Q: What does r²SCAN with semicore states give for an O atom (bonded to 1 In, 1 Ga and 1 Zn at 1.81 to 2.10 Å) in InGaZnO4 with an amorphous structure (non-defective cell, melt-quench realization 3) (remark: such values missed their lab check; a learned potential made the glass)?
A: The ¹⁷O C_Q is 4.97 MHz.